Simulation summary

W–Se divacancy in freestanding monolayer 2H-WSe2 by r2SCAN+rVV10+SOC (remark: such values missed their lab check) → transition level ε(+/0) measured from the VBM -0.32 eV, transition level ε(+/0) measured down from the CBM 1.73 eV, (+1/0) charge transition level relative to the vacuum level -5.41 eV, transition level ε(0/-) measured from the VBM 0.68 eV, transition level ε(0/-) measured down from the CBM 0.73 eV, (0/-1) charge transition level relative to the vacuum level -4.41 eV